Simulation summary

Task: estimate the r2SCAN result for the V-Au-Cu compound V2AuCu [No. 123].
Answer: E_form 0.10 eV atom⁻¹

Q: What does PBEsol give for YIrPO [P4/nmm]?
A: The E_form is -2.03 eV atom⁻¹.

Q: What does r2SCAN give for ordered In0.25Al0.75P0.75Sb0.25 [No. 156]?
A: The E_form is -0.46 eV atom⁻¹.

Q: What does optB88-vdW give for TiIr2Zn [P4/mmm] (remark: doubtful: it includes the strain energy of another functional's geometry)?
A: The E_form is -0.62 eV atom⁻¹.

Task: estimate the PBEsol+D3(BJ) result for cesium aluminum hydride (Cs2AlH5) [No. 123].
Answer: E_form -0.32 eV atom⁻¹

Task: estimate the r2SCAN result for ordered CdSe0.375Te0.625 [No. 156].
Answer: E_form -0.62 eV atom⁻¹

Task: estimate the HSE06 result for NbPd2 [Cmcm] (remark: doubtful: it includes the strain energy of another functional's geometry).
Answer: E_form -0.49 eV atom⁻¹

Q: What does MS2 give for the Pt-Ni-Al compound PtNi2Al3 [No. 123]?
A: The E_form is -0.75 eV atom⁻¹.

Q: What does rVV10 give for Hf2TiSSe5 [No. 156]?
A: The E_form is -1.27 eV atom⁻¹.

Q: What does PET-OMat-S (machine-learned potential) give for LaNiGe2Sn [I4mm]?
A: The E_form is -0.54 eV atom⁻¹.

Q: What does PET-MAD-S 1.6 (machine-learned potential) give for MgGePAs [No. 24]?
A: The E_form is -0.37 eV atom⁻¹.

Q: What does RPA@r2SCAN give for the Cu-Ag compound Cu3Ag [No. 187]?
A: The E_form is 0.08 eV atom⁻¹.

Q: What does MS-B86bl give for zirconium nickel oxide (Zr3NiO) [No. 63]?
A: The E_form is -1.29 eV atom⁻¹.

Task: estimate the HSE06 result for the Hf-Ta compound Hf5Ta [No. 189].
Answer: E_form 0.10 eV atom⁻¹

Task: estimate the MS2 result for AlInGa4P2As4 [No. 21] (remark: doubtful: it includes the strain energy of another functional's geometry).
Answer: E_form -0.37 eV atom⁻¹

Task: estimate the r2SCAN result for tantalum niobium titanium carbide (Ta4NbTiC3) [No. 156].
Answer: E_form -0.72 eV atom⁻¹

Q: What does LDA give for Ti3SO5 [P31m]?
A: The E_form is -3.06 eV atom⁻¹.

Q: What does OFR2 give for the W-Ta-Al compound W2TaAl3 [No. 65]?
A: The E_form is -0.08 eV atom⁻¹.

Q: What does PBEsol give for ZrNiGe [P-62m]?
A: The E_form is -0.81 eV atom⁻¹.

Task: estimate the HSE06 result for strontium mercury copper arsenide (SrHgCu2As2) [No. 164].
Answer: E_form -0.38 eV atom⁻¹

Task: estimate the r2SCAN-L result for YPd2B2C [No. 139].
Answer: E_form -0.52 eV atom⁻¹

Q: What does SCAN give for CoIr3Sb4Te4 [No. 146] (remark: doubtful: it includes the strain energy of another functional's geometry)?
A: The E_form is -0.42 eV atom⁻¹.

Q: What does PET-OMat-S (machine-learned potential) give for In5N2P2As [No. 160]?
A: The E_form is 0.05 eV atom⁻¹.

Task: estimate the r2SCAN+SOC result for the Sr-Ga compound SrGa2 [No. 191].
Answer: E_form -0.61 eV atom⁻¹